First-principles data

- GeCr<sub>2</sub>SiSe<sub>6</sub>, 2D sheet: LDA (remark: doubtful) CBM depth below vacuum 4.93 eV
- Ga<sub>3</sub>As<sub>2</sub>Sb (space group Imm2), (010) surface, slab thickness = 18.8 Å: HSE06+D3(BJ) ionisation energy 4.95 eV
- NaLiTaNbO<sub>6</sub> (space group C2): MACE-MPA-0 (machine-learned potential) maximum phonon frequency at Γ (simulation cell) 735.3 cm-1
- GeSb<sub>2</sub>SeTe<sub>3</sub> (space group R3m), neutral Li interstitial defect, 28-atom simulation cell, with respect to the elemental phases: rev-vdW-DF2 energy of formation -0.74 eV
- GaAlO<sub>3</sub> (space group R3c), (11-20) surface, slab thickness = 4.9 Å: PBEsol E<sub>surf</sub> 1.73 J/m^2
- vacancy-ordered double perovskite Cs<sub>2</sub>SnI<sub>6</sub>: LAK (remark: doubtful: it includes the strain energy of another functional's geometry) formation energy from the elements -1.24 eV atom⁻¹
- Ti2CN (space group P4/mmm), (110) surface, 6.4 Å film: PBE electron work function 3.50 eV
- Hf<sub>2</sub>TiC<sub>3</sub> (space group Immm): PBEsol formation energy from the elements -0.95 eV atom⁻¹
- BiSbSe3 (space group Cc), (010) surface, 14.9 Å film: PBE ionisation energy 4.53 eV
- CsCl (space group Pm-3m), (110) surface, 8.4 Å film: HSE06@PBE calculated band gap 5.63 eV [measured: bulk CsCl (Pm-3m): band gap 8.3 eV]
- WSSe (space group P-3m1), 2D sheet, thickness of 2 layers: PBE ionisation energy 4.44 eV
- Fe<sub>3</sub>Co (space group R-3m): PBEsol DOS near E<sub>F</sub> (about ±0.4 eV) 0.817 states/eV per atom, DOS spin polarization near E<sub>F</sub> -8.31 %, largest local magnetic moment (spin contribution) 2.413 μB
- 4H-Cu (space group P63/mmc), (0001) surface, 6.2 Å film: MS2 (remark: doubtful: the k-mesh, or the interpolation on it, may be too coarse) electron work function 4.86 eV [measured: Cu (phase not stated): work function 4.65 eV (polycrystal or average over low-index faces)]
- LaSi2NbO8 (space group I-4m2), (100) surface, 3.5 Å film: PBE E<sub>surf</sub> 0.70 J/m^2
- TaNbC<sub>2</sub> (space group P4/mmm): PET-OMat-S (machine-learned potential) G<sub>H</sub> 167.2 GPa, polycrystalline Young's modulus (Hill) 423.3 GPa, ΔE<sub>mix</sub> vs. Fm-3m TaC and Fm-3m NbC -2.469 meV/atom
- BiAlS<sub>3</sub> (space group P3m1), 2D sheet, 1 ML: PBE+D4 formation energy from the elements -0.68 eV atom⁻¹
- SnCSi<sub>6</sub> (space group Pm): GFN1-xTB (tight binding) G<sub>H</sub> 42.60 GPa, polycrystalline Young's modulus (Hill) 111.5 GPa, maximum phonon frequency at Γ (simulation cell) 714.4 cm-1, VRH Poisson's ratio 0.309, empirical Vickers hardness estimate 6.432 GPa, longitudinal sound velocity v<sub>l</sub> (polycrystalline) 7.040 km/s
- Ge<sub>3</sub>Si<sub>5</sub> (space group P3m1), neutral H interstitial defect, supercell of 32 atoms: LDA (remark: doubtful: a missing or small moment may come from starting with too little spin, or none) calculated E<sub>LUMO</sub> − E<sub>HOMO</sub> 0.000 eV
- Sn<sub>2</sub>GeSi<sub>5</sub> (space group Cmm2), Ga-on-Si substitution (site 3 of 3), substituted fraction x = 1/20: PBE calculated E<sub>LUMO</sub> − E<sub>HOMO</sub> 0.000 eV
- RuFeCTe (space group Pmn2<sub>1</sub>): PBE+D3(BJ) cell volume per atom 15.6 Å³ per atom
- MgP<sub>2</sub>SnS<sub>6</sub> (space group C2), 2D sheet, thickness of 2 layers: LDA calculated band gap 1.69 eV
- MgCdZnO<sub>3</sub> (space group Cm), neutral H interstitial defect, supercell of 36 atoms: PBEsol largest host-atom relaxation distance 0.396 Å
- rhombohedral LaOF, (11-20) surface, slab thickness = 4.0 Å: WC E<sub>surf</sub> 0.88 J/m^2
- AlIn<sub>2</sub>Ga<sub>3</sub>P<sub>6</sub> (space group Cm): PET-MAD-S 1.6 (machine-learned potential) formation energy from the elements -0.34 eV atom⁻¹